With PBE, we obtain for SiPb (space group P63mc) a formation energy of 0.44 eV/atom.
With PBEsol, we obtain for MnPdNiGe (space group F-43m) a formation energy of -0.20 eV/atom.
Calculations on ordered LiCl₀.₇₅Br₀.₂₅ (space group C2/m, No. 12) with PBEsol yield a formation energy of -1.83 eV/atom.
With PBEsol, we obtain for GeZn₂O₄ (space group I4̄2m, No. 121) (remark: doubtful: it includes the strain energy of another functional's geometry) a formation energy of -1.55 eV/atom.
Calculations on Ni₂BiVO₆ (space group Cmcm, No. 63) with PBE+U yield a formation energy of -1.76 eV/atom.
With PBEsol, we obtain for Sc3In2N5 (space group I4/mmm) a formation energy of -1.14 eV/atom.
Calculations on Zr₄GeO₁₀ (space group Immm, No. 71) with r²SCAN yield a formation energy of -3.12 eV/atom.
With SevenNet-0 (machine-learned potential), we obtain for Ce₂LaO₃ (space group P3̄m1, No. 164) a formation energy of -2.90 eV/atom.